Y₄TeSe₂ [R-3m] by rev-vdW-DF2 -> near-Fermi-level density of states (DOS, window half-width ≈ 0.4 eV) 0.624 states/eV per atom
LaAuZn2Ge [I4mm], Pt substituting for Au, 1 in 5 by rMS-RPBEl (remark: doubtful: it includes the strain energy of another functional's geometry) -> substitutional energy -0.50 eV
Mg-Pt-In compound MgPtIn₄ [I4/mcm], Ni_Pt defect, 1 in 4 by MACE-MPA-0 (machine-learned potential) -> substitutional energy 1.27 eV
Ru-Co-Al compound RuCoAl₂ [Pmm2] by r2SCAN -> unit cell dimension a 2.922 angstrom, lattice constant b 5.822 angstrom, unit-cell edge length c 8.708 angstrom